Computed values

Ag-In compound Ag2In (R-3m), (11-20) slab, thickness t = 7.8 Å by r2SCAN (remark: doubtful: it includes the strain energy of another functional's geometry) → γ_surf 0.6 J/m²
MnP-type PtGe (Pnma), (010) surface, 5.6 Å film by PBE → γ_surf 1.1 J/m²